Relaxed structures from a DFT study of the reaction Br* + H* → HBr(g) (recombinative desorption) at the two atoms of the upper terrace's last dimer (Si-Br and Ge-H) on otherwise clean Si(001)-2×1 with rebonded SB steps

They can include metastable forms and reference structures, such as a clean host or a free molecule. Learned potentials proposed many of the starting structures, and made any amorphous part.

A slab (BrGeH65Si203), relaxed in r2SCAN+rVV10 with the first 128 atoms held:
270
Lattice="15.3748 0 0 0 30.7495 0 0 0 22.5" pbc="T T F"
H 1.922 0.789 6
H 5.766 0.789 6
H 9.609 0.789 6
H 13.453 0.789 6
H 1.922 3.055 6
H 5.766 3.055 6
H 9.609 3.055 6
H 13.453 3.055 6
H 1.922 4.633 6
H 5.766 4.633 6
H 9.609 4.633 6
H 13.453 4.633 6
H 1.922 6.899 6
H 5.766 6.899 6
H 9.609 6.899 6
H 13.453 6.899 6
H 1.922 8.476 6
H 5.766 8.476 6
H 9.609 8.476 6
H 13.453 8.476 6
H 1.922 10.742 6
H 5.766 10.742 6
H 9.609 10.742 6
H 13.453 10.742 6
H 1.922 12.32 6
H 5.766 12.32 6
H 9.609 12.32 6
H 13.453 12.32 6
H 1.922 14.586 6
H 5.766 14.586 6
H 9.609 14.586 6
H 13.453 14.586 6
H 1.922 16.164 6
H 5.766 16.164 6
H 9.609 16.164 6
H 13.453 16.164 6
H 1.922 18.43 6
H 5.766 18.43 6
H 9.609 18.43 6
H 13.453 18.43 6
H 1.922 20.007 6
H 5.766 20.007 6
H 9.609 20.007 6
H 13.453 20.007 6
H 1.922 22.273 6
H 5.766 22.273 6
H 9.609 22.273 6
H 13.453 22.273 6
H 1.922 23.851 6
H 5.766 23.851 6
H 9.609 23.851 6
H 13.453 23.851 6
H 1.922 26.117 6
H 5.766 26.117 6
H 9.609 26.117 6
H 13.453 26.117 6
H 1.922 27.695 6
H 5.766 27.695 6
H 9.609 27.695 6
H 13.453 27.695 6
H 1.922 29.961 6
H 5.766 29.961 6
H 9.609 29.961 6
H 13.453 29.961 6
Si 1.922 1.922 6.968
Si 5.766 1.922 6.968
Si 9.609 1.922 6.968
Si 13.453 1.922 6.968
Si 1.922 5.766 6.968
Si 5.766 5.766 6.968
Si 9.609 5.766 6.968
Si 13.453 5.766 6.968
Si 1.922 9.609 6.968
Si 5.766 9.609 6.968
Si 9.609 9.609 6.968
Si 13.453 9.609 6.968
Si 1.922 13.453 6.968
Si 5.766 13.453 6.968
Si 9.609 13.453 6.968
Si 13.453 13.453 6.968
Si 1.922 17.297 6.968
Si 5.766 17.297 6.968
Si 9.609 17.297 6.968
Si 13.453 17.297 6.968
Si 1.922 21.14 6.968
Si 5.766 21.14 6.968
Si 9.609 21.14 6.968
Si 13.453 21.14 6.968
Si 1.922 24.984 6.968
Si 5.766 24.984 6.968
Si 9.609 24.984 6.968
Si 13.453 24.984 6.968
Si 1.922 28.828 6.968
Si 5.766 28.828 6.968
Si 9.609 28.828 6.968
Si 13.453 28.828 6.968
Si 0 1.922 8.327
Si 3.844 1.922 8.327
Si 7.687 1.922 8.327
Si 11.531 1.922 8.327
Si 0 5.766 8.327
Si 3.844 5.766 8.327
Si 7.687 5.766 8.327
Si 11.531 5.766 8.327
Si 0 9.609 8.327
Si 3.844 9.609 8.327
Si 7.687 9.609 8.327
Si 11.531 9.609 8.327
Si 0 13.453 8.327
Si 3.844 13.453 8.327
Si 7.687 13.453 8.327
Si 11.531 13.453 8.327
Si 0 17.297 8.327
Si 3.844 17.297 8.327
Si 7.687 17.297 8.327
Si 11.531 17.297 8.327
Si 0 21.14 8.327
Si 3.844 21.14 8.327
Si 7.687 21.14 8.327
Si 11.531 21.14 8.327
Si 0 24.984 8.327
Si 3.844 24.984 8.327
Si 7.687 24.984 8.327
Si 11.531 24.984 8.327
Si 0 28.828 8.327
Si 3.844 28.828 8.327
Si 7.687 28.828 8.327
Si 11.531 28.828 8.327
Si -0.001 3.834 9.615
Si 7.686 3.834 9.615
Si 3.841 3.854 9.615
Si 11.53 3.854 9.615
Si -0.001 11.529 9.618
Si 3.879 11.514 9.616
Si 7.679 11.526 9.612
Si 11.56 11.516 9.631
Si 0.013 26.908 9.618
Si 3.892 26.923 9.619
Si 7.701 26.907 9.619
Si 11.579 26.923 9.619
Si 3.852 15.377 9.671
Si 7.658 15.374 9.67
Si 11.555 15.38 9.664
Si 15.345 15.377 9.671
Si 3.873 19.22 9.715
Si 7.661 19.217 9.714
Si 11.563 19.217 9.718
Si 15.344 19.217 9.711
Si 3.849 23.061 9.674
Si 7.649 23.064 9.67
Si 11.536 23.06 9.675
Si 15.338 23.062 9.671
Si 3.839 7.709 9.782
Si 7.688 7.705 9.796
Si 11.533 7.708 9.781
Si 15.37 7.706 9.799
Si 3.84 30.736 9.793
Si 7.685 30.724 9.783
Si 11.528 30.736 9.792
Si 15.373 30.724 9.783
Si 1.92 3.844 10.939
Si 5.764 3.843 10.938
Si 9.608 3.841 10.939
Si 13.451 3.845 10.939
Si 1.944 11.491 10.881
Si 9.603 11.477 10.889
Si 9.611 15.358 10.944
Si 1.955 26.946 10.886
Si 9.643 26.937 10.888
Si 5.789 11.57 10.969
Si 13.48 11.568 10.981
Si 1.909 15.357 10.965
Si 1.917 19.218 11.012
Si 9.61 19.2 11.02
Si 1.903 23.081 10.965
Si 9.586 23.07 10.964
Si 5.804 26.868 10.974
Si 13.491 26.867 10.971
Si 5.75 15.41 11.071
Si 13.443 15.416 11.078
Si 5.745 23.029 11.079
Si 13.433 23.025 11.08
Si 1.922 7.737 11.23
Si 5.757 7.745 11.226
Si 9.618 7.729 11.225
Si 13.443 7.757 11.237
Si 5.769 19.224 11.181
Si 13.458 19.214 11.188
Si 1.911 30.703 11.227
Si 5.768 30.688 11.226
Si 9.599 30.7 11.227
Si 13.456 30.687 11.225
Si 1.925 13.386 12.199
Si 9.632 13.387 12.161
Si 9.616 25.04 12.207
Si 1.925 25.051 12.203
Si 9.613 17.245 12.316
Si 1.904 17.267 12.316
Si 1.9 21.17 12.312
Si 9.588 21.158 12.317
Si 5.731 13.457 12.352
Si 13.411 13.46 12.351
Si 5.734 24.985 12.362
Si 13.425 24.984 12.356
Si 1.811 2.009 12.456
Si 5.865 2.003 12.452
Si 9.5 2.006 12.456
Si 13.553 2.002 12.452
Si 2.028 5.678 12.458
Si 5.656 5.682 12.456
Si 9.718 5.674 12.458
Si 13.343 5.685 12.456
Si 2.006 9.798 12.534
Si 9.731 9.78 12.538
Si 5.762 17.257 12.546
Si 1.999 28.645 12.537
Si 9.69 28.641 12.538
Si 5.655 9.807 12.55
Si 13.341 9.818 12.576
Si 13.457 17.254 12.572
Si 5.771 21.187 12.561
Si 13.464 21.178 12.559
Si 5.663 28.629 12.555
Si 13.35 28.627 12.553
Si 3.84 2.901 13.192
Si 11.528 2.898 13.191
Si 7.685 4.785 13.187
Si 15.371 4.787 13.188
Si 7.708 10.662 13.301
Si 15.369 10.703 13.347
Si 7.683 27.735 13.347
Si 15.369 27.732 13.347
Si 7.738 13.127 13.526
Si 3.8 12.939 13.613
Si 11.455 13.021 13.585
Si 0.031 13.16 13.56
Si 0.037 25.278 13.573
Si 7.727 25.28 13.571
Si 3.8 25.505 13.616
Si 11.492 25.491 13.615
Si 0.107 17.098 13.838
Si 3.742 17.129 13.805
Si 7.787 17.117 13.8
Si 11.426 17.119 13.823
Si 0.106 21.341 13.837
Si 3.738 21.313 13.799
Si 11.429 21.276 13.793
Si 7.789 21.374 13.837
Si 7.681 2.556 13.9
Si 15.367 2.557 13.9
Si 3.843 5.129 13.907
Si 11.532 5.125 13.907
Si 3.814 10.45 13.988
Si 11.507 10.507 14.002
Si 3.812 27.996 13.984
Si 11.503 27.989 13.985
Si 2.876 14.949 14.415
Si 2.861 23.495 14.404
Si 10.586 23.471 14.42
Si 2.92 19.222 14.562
Si 8.471 19.233 14.663
Si 10.698 19.204 14.701
Si 0.697 19.22 14.788
Si 8.38 15.007 14.913
Si 0.651 15.017 15.018
Ge 10.846 14.979 14.952
Si 0.641 23.419 15.034
Si 8.359 23.43 15.028
H 11.295 15.013 16.421
Br 7.532 15.02 16.993

A slab (BrGeH65Si203), relaxed in r2SCAN+rVV10 with the first 128 atoms held:
270
Lattice="15.3748 0 0 0 30.7495 0 0 0 25" pbc="T T F"
H 1.922 0.789 6
H 5.766 0.789 6
H 9.609 0.789 6
H 13.453 0.789 6
H 1.922 3.055 6
H 5.766 3.055 6
H 9.609 3.055 6
H 13.453 3.055 6
H 1.922 4.633 6
H 5.766 4.633 6
H 9.609 4.633 6
H 13.453 4.633 6
H 1.922 6.899 6
H 5.766 6.899 6
H 9.609 6.899 6
H 13.453 6.899 6
H 1.922 8.476 6
H 5.766 8.476 6
H 9.609 8.476 6
H 13.453 8.476 6
H 1.922 10.742 6
H 5.766 10.742 6
H 9.609 10.742 6
H 13.453 10.742 6
H 1.922 12.32 6
H 5.766 12.32 6
H 9.609 12.32 6
H 13.453 12.32 6
H 1.922 14.586 6
H 5.766 14.586 6
H 9.609 14.586 6
H 13.453 14.586 6
H 1.922 16.164 6
H 5.766 16.164 6
H 9.609 16.164 6
H 13.453 16.164 6
H 1.922 18.43 6
H 5.766 18.43 6
H 9.609 18.43 6
H 13.453 18.43 6
H 1.922 20.007 6
H 5.766 20.007 6
H 9.609 20.007 6
H 13.453 20.007 6
H 1.922 22.273 6
H 5.766 22.273 6
H 9.609 22.273 6
H 13.453 22.273 6
H 1.922 23.851 6
H 5.766 23.851 6
H 9.609 23.851 6
H 13.453 23.851 6
H 1.922 26.117 6
H 5.766 26.117 6
H 9.609 26.117 6
H 13.453 26.117 6
H 1.922 27.695 6
H 5.766 27.695 6
H 9.609 27.695 6
H 13.453 27.695 6
H 1.922 29.961 6
H 5.766 29.961 6
H 9.609 29.961 6
H 13.453 29.961 6
Si 1.922 1.922 6.968
Si 5.766 1.922 6.968
Si 9.609 1.922 6.968
Si 13.453 1.922 6.968
Si 1.922 5.766 6.968
Si 5.766 5.766 6.968
Si 9.609 5.766 6.968
Si 13.453 5.766 6.968
Si 1.922 9.609 6.968
Si 5.766 9.609 6.968
Si 9.609 9.609 6.968
Si 13.453 9.609 6.968
Si 1.922 13.453 6.968
Si 5.766 13.453 6.968
Si 9.609 13.453 6.968
Si 13.453 13.453 6.968
Si 1.922 17.297 6.968
Si 5.766 17.297 6.968
Si 9.609 17.297 6.968
Si 13.453 17.297 6.968
Si 1.922 21.14 6.968
Si 5.766 21.14 6.968
Si 9.609 21.14 6.968
Si 13.453 21.14 6.968
Si 1.922 24.984 6.968
Si 5.766 24.984 6.968
Si 9.609 24.984 6.968
Si 13.453 24.984 6.968
Si 1.922 28.828 6.968
Si 5.766 28.828 6.968
Si 9.609 28.828 6.968
Si 13.453 28.828 6.968
Si 0 1.922 8.327
Si 3.844 1.922 8.327
Si 7.687 1.922 8.327
Si 11.531 1.922 8.327
Si 0 5.766 8.327
Si 3.844 5.766 8.327
Si 7.687 5.766 8.327
Si 11.531 5.766 8.327
Si 0 9.609 8.327
Si 3.844 9.609 8.327
Si 7.687 9.609 8.327
Si 11.531 9.609 8.327
Si 0 13.453 8.327
Si 3.844 13.453 8.327
Si 7.687 13.453 8.327
Si 11.531 13.453 8.327
Si 0 17.297 8.327
Si 3.844 17.297 8.327
Si 7.687 17.297 8.327
Si 11.531 17.297 8.327
Si 0 21.14 8.327
Si 3.844 21.14 8.327
Si 7.687 21.14 8.327
Si 11.531 21.14 8.327
Si 0 24.984 8.327
Si 3.844 24.984 8.327
Si 7.687 24.984 8.327
Si 11.531 24.984 8.327
Si 0 28.828 8.327
Si 3.844 28.828 8.327
Si 7.687 28.828 8.327
Si 11.531 28.828 8.327
Si 7.687 3.834 9.616
Si 15.373 3.834 9.615
Si 3.842 3.854 9.615
Si 11.53 3.854 9.614
Si 3.878 11.514 9.616
Si 7.679 11.526 9.612
Si 11.56 11.516 9.632
Si 15.373 11.529 9.618
Si 0.013 26.908 9.617
Si 3.891 26.923 9.619
Si 7.701 26.907 9.618
Si 11.579 26.922 9.619
Si 3.852 15.377 9.671
Si 7.659 15.375 9.67
Si 11.555 15.38 9.663
Si 15.345 15.377 9.67
Si 3.872 19.22 9.715
Si 7.66 19.216 9.714
Si 11.562 19.217 9.718
Si 15.343 19.217 9.711
Si 3.85 23.061 9.674
Si 7.65 23.063 9.67
Si 11.536 23.06 9.675
Si 15.338 23.062 9.671
Si 3.839 7.709 9.781
Si 7.688 7.705 9.796
Si 11.533 7.708 9.78
Si 15.37 7.706 9.799
Si 3.84 30.736 9.793
Si 7.685 30.724 9.783
Si 11.528 30.736 9.792
Si 15.372 30.724 9.783
Si 1.92 3.844 10.939
Si 5.764 3.843 10.938
Si 9.61 3.842 10.939
Si 13.45 3.845 10.939
Si 1.943 11.492 10.881
Si 9.602 11.477 10.891
Si 9.613 15.359 10.945
Si 1.955 26.945 10.886
Si 9.643 26.937 10.887
Si 5.788 11.57 10.967
Si 13.48 11.568 10.981
Si 1.909 15.358 10.965
Si 1.917 19.218 11.013
Si 9.609 19.2 11.02
Si 1.903 23.08 10.964
Si 9.587 23.07 10.964
Si 5.804 26.865 10.972
Si 13.491 26.867 10.97
Si 5.75 15.41 11.071
Si 13.444 15.415 11.078
Si 5.746 23.028 11.079
Si 13.433 23.025 11.08
Si 1.922 7.737 11.229
Si 5.757 7.746 11.224
Si 9.619 7.731 11.225
Si 13.442 7.757 11.237
Si 5.767 19.223 11.182
Si 13.457 19.214 11.189
Si 1.911 30.702 11.228
Si 5.768 30.688 11.226
Si 9.599 30.7 11.227
Si 13.455 30.687 11.226
Si 1.924 13.387 12.198
Si 9.633 13.388 12.161
Si 1.923 25.05 12.202
Si 9.616 25.04 12.206
Si 9.615 17.246 12.318
Si 1.904 17.267 12.317
Si 1.9 21.17 12.314
Si 9.589 21.158 12.317
Si 5.73 13.457 12.352
Si 13.41 13.46 12.351
Si 5.733 24.984 12.361
Si 13.424 24.984 12.356
Si 1.811 2.01 12.457
Si 5.865 2.002 12.454
Si 9.503 2.008 12.457
Si 13.553 2.003 12.452
Si 2.026 5.679 12.457
Si 5.657 5.684 12.454
Si 9.722 5.676 12.458
Si 13.341 5.686 12.457
Si 2.005 9.799 12.532
Si 5.657 9.807 12.548
Si 9.733 9.78 12.54
Si 5.762 17.257 12.546
Si 1.996 28.644 12.536
Si 9.689 28.64 12.538
Si 13.339 9.818 12.577
Si 13.459 17.253 12.571
Si 5.771 21.185 12.561
Si 13.465 21.178 12.559
Si 5.662 28.626 12.552
Si 13.35 28.627 12.553
Si 3.84 2.899 13.193
Si 11.53 2.903 13.192
Si 7.687 4.794 13.187
Si 15.369 4.789 13.188
Si 7.709 10.662 13.301
Si 15.368 10.703 13.346
Si 7.682 27.733 13.345
Si 15.368 27.732 13.35
Si 7.738 13.127 13.525
Si 3.799 12.939 13.61
Si 11.455 13.018 13.585
Si 0.03 13.162 13.561
Si 0.036 25.277 13.573
Si 7.726 25.278 13.571
Si 3.798 25.504 13.614
Si 11.491 25.493 13.615
Si 0.108 17.097 13.838
Si 3.743 17.125 13.806
Si 7.789 17.12 13.801
Si 11.43 17.112 13.824
Si 0.106 21.339 13.838
Si 3.739 21.317 13.801
Si 11.43 21.28 13.793
Si 7.79 21.366 13.837
Si 7.683 2.566 13.893
Si 15.367 2.56 13.9
Si 3.843 5.128 13.9
Si 11.533 5.13 13.915
Si 3.815 10.452 13.981
Si 11.508 10.505 14.009
Si 3.812 27.993 13.978
Si 11.502 27.99 13.985
Si 2.871 14.946 14.414
Si 2.861 23.496 14.407
Si 10.583 23.474 14.416
Si 2.911 19.221 14.547
Si 8.456 19.23 14.692
Si 10.684 19.201 14.671
Si 0.689 19.218 14.801
Si 8.378 15.009 14.912
Si 0.648 15.017 15.023
Ge 10.844 14.974 14.954
Si 0.639 23.418 15.036
Si 8.357 23.426 15.024
H 11.293 15.011 16.423
Br 7.529 15.02 16.992
